Computed values

[r²SCAN] hexagonal lithium antimonide in P63/mmc, no. 194: energy offset between the first and second valence bands = 0.00 eV
[r²SCAN] Ga2KCsH8 in R-3, no. 148: electron effective mass in the ab plane = 0.64 m₀, electron effective mass along c = 0.66 m₀
[r²SCAN] La6Ni2Rh in P21/c: average Bader volume of La = 30.4 Å^3, average Bader volume of Ni = 28.1 Å^3, average Bader volume of Rh = 29.3 Å^3
[r²SCAN] In9Au2Y3 in Immm, no. 71: real permittivity ε′ at 633 nm = -5.4, ε2 at 633 nm = 28